Computed values

[transition-state theory on ωB97M-V//r2SCAN+rVV10] amorphous HfO2 with 6.7 OH/nm², reaction O-H* + Hf(MeCp)2Me(OMe) → O-Hf(MeCp)2Me* + MeOH (Hf(MeCp)2Me(OMe) = methoxo(methyl)bis(methylcyclopentadienyl)hafnium) at a full inhibitor layer of acetic acid (bound by AcOH + OH* → C2H3O2* + H2O; 6.7 per nm²), less one molecule per cell,, supercell area 1.19 nm², p_gas = 10 Pa (remark: not checked against measurements; a surface atom is drawn up, over an unknown barrier; an unconfirmed saddle; one patch of a glass that a learned potential made; other bonds change too; with estimated vibrations): log10 of the net turnover frequency in s⁻¹ at 150 °C, neglecting competing reactions = -10.2, log10 of the net turnover frequency in s⁻¹ at 250 °C, neglecting competing reactions = -9.1, log10 of the net turnover frequency in s⁻¹ at 350 °C, neglecting competing reactions = -8.3
[a collision-limit estimate on ωB97M(2)//PBE0-D3(BJ)] the gas-phase reaction Zr(NMe2)3(OtBu) → Zr(NMe2)3 + OtBu (remark: not checked against measurements): maximum possible log10 k∞ at 200 °C, k∞ in s⁻¹ = -35.8, maximum possible log10 k∞ at 300 °C, k∞ in s⁻¹ = -26.1, maximum possible log10 k∞ at 400 °C, k∞ in s⁻¹ = -19.3